First-principles data

Ru(0001) (clean) vs. a-HfO₂ (6.7 OH nm⁻²), initial uptake of (cyclopentadienyl)tris(dimethylamido)hafnium after the inhibitor 1,3-dimethylimidazol-2-ylidene (100 Pa; a full layer wherever it stays), precursor partial pressure 10 Pa by transition-state theory on optB88-vdW//r²SCAN+rVV10 (no better than guessing on published processes) (remark: r2SCAN+rVV10 missed its lab check on sticking probabilities; first steps on ideal surfaces, not a film's selectivity; one patch of a glass that a learned potential made; this approach missed its lab check on selectivity; uptake on Ru(0001) may be too low) -> log10 of the uptake selectivity for Ru(0001) over HfO₂ (ratio of rates) at 150 °C -47.5, log10 of the uptake selectivity for Ru(0001) over HfO₂ (ratio of rates) at 350 °C -35.8